Calculated properties

crystal, case, functional, remark, "isotropic As-75 hyperfine coupling constant of the atom with the largest spin density, charge state +1 [MHz]"
Ga dangling bond (backed by two As and one O) with Mg in place of the Ga near the interface of Al2O3 on Ga-terminated GaAs(001), "0.7 Å into the GaAs from interface 1, the upper cation-terminated (001) face of GaAs against Al2O3", hybrid DFT (HSE06), one site in one model; the defect moves or rebonds away from this site; this method missed its lab check, 49.7